Relaxed structures from a DFT study of the reaction SiF4* → SiF3* + F* on Si-terminated NbSi2(10-12) precovered with 5.2 Cl per nm²

They can include metastable forms and reference structures, such as a clean host or a free molecule. Learned potentials proposed many of the starting structures, and made any amorphous part.

A slab (Cl8Nb27Si60), relaxed in rev-vdW-DF2 with the first 45 atoms held:
95
Lattice="14.3393 0 0 -4.658 10.7008 0 0 0 25" pbc="T T F"
Si 10.837 1.617 6
Si 6.56 2.243 6.037
Si -0.275 5.184 6
Si 9.787 5.81 6.037
Si 2.952 8.751 6
Si -1.325 9.377 6.037
Si 13.782 0.504 6.487
Si 2.67 4.071 6.487
Si 5.897 7.638 6.487
Nb 8.364 0.541 6.881
Si 4.105 1.081 6.863
Nb 11.592 4.108 6.881
Si 7.332 4.648 6.863
Nb 0.479 7.674 6.881
Si 10.559 8.215 6.863
Nb 0.284 2.986 7.313
Nb 3.511 6.553 7.313
Nb 6.738 10.12 7.313
Nb 1.702 0.082 7.744
Nb 4.929 3.648 7.744
Nb 8.156 7.215 7.744
Si 9.119 3.031 7.763
Si -1.993 6.598 7.763
Si 1.234 10.165 7.763
Si 12.238 1.901 8.138
Si 1.126 5.468 8.138
Si 4.353 9.035 8.138
Si 6.803 2.023 8.588
Si 2.526 2.649 8.626
Si 10.03 5.59 8.588
Si 5.753 6.216 8.626
Si -1.082 9.157 8.588
Si 8.981 9.783 8.626
Si 9.748 0.911 9.076
Si -1.364 4.478 9.076
Si 1.863 8.045 9.076
Nb 4.331 0.947 9.47
Si 0.071 1.487 9.451
Nb 7.558 4.514 9.47
Si 3.298 5.054 9.451
Nb 10.785 8.081 9.47
Si 6.525 8.621 9.451
Nb 10.589 3.393 9.901
Nb -0.523 6.96 9.901
Nb 2.704 10.526 9.901
Nb 12.012 0.501 10.287
Si 5.098 3.434 10.324
Nb 0.897 4.062 10.286
Si 8.32 7.001 10.325
Nb 4.127 7.637 10.29
Si -2.787 10.571 10.325
Si 8.223 2.3 10.7
Si 11.446 5.865 10.701
Si 0.341 9.424 10.708
Si 12.839 3.068 11.139
Si 1.719 6.627 11.137
Si 4.954 10.203 11.14
Si 2.695 2.421 11.245
Si 5.919 5.984 11.245
Si 9.146 9.553 11.243
Si 5.73 1.324 11.743
Si -2.167 8.459 11.735
Si 8.952 4.89 11.75
Nb 0.272 1.391 12
Nb 3.502 4.953 12.005
Nb 6.727 8.524 11.996
Si 10.471 1.844 12.168
Si -0.637 5.423 12.174
Si 2.602 8.981 12.18
Nb 3.355 0.219 12.437
Nb 6.586 3.782 12.436
Nb 9.806 7.353 12.433
Nb 8.001 0.812 12.823
Nb 11.224 4.373 12.826
Si 12.264 0.33 12.904
Si 1.118 3.851 12.916
Si 4.402 7.461 12.911
Nb 0.085 7.966 12.868
Si 4.231 2.766 13.122
Si 7.445 6.338 13.124
Si -3.671 9.909 13.128
Si 8.92 3.106 13.494
Si 1.944 6.342 13.549
Si -2.22 6.668 13.489
Si 1.036 10.26 13.492
Si 13.121 2.792 13.741
Si 5.318 10.008 13.74
Cl 3.389 1.571 14.765
Cl 6.627 5.132 14.768
Cl 9.809 8.711 14.755
Cl 6.783 0.432 15.16
Cl 10.007 3.973 15.16
Cl -1.196 7.626 15.157
Cl -0.882 2.355 15.785
Cl 5.636 9.555 15.782
